Calculated properties

Calculations on (cyclopentadienyl)trimethoxohafnium adsorbed on a full inhibitor layer of butanethiol (bound by BuSH + OH* → C4H9S* + H2O; 3.3 per nm²) on a-HfO₂ slab with 6.7 surface OH per nm² (1.19 nm² supercell) with r2SCAN+rVV10 (remark: one patch of a glass that a learned potential made) yield a nearest-neighbor distance from the molecule's Hf to inhibitor H of 3.32 Å, a precursor Hf height above the top non-hydrogen atom of the undisturbed layer of 0.8 Å and a Q_Bader(adsorbate) of -0.01 e.